Task: estimate the GGA-PBEsol result for a sheet of BN (+1% biaxial strain in its plane).
Answer: ionization potential (IP) 5.9 eV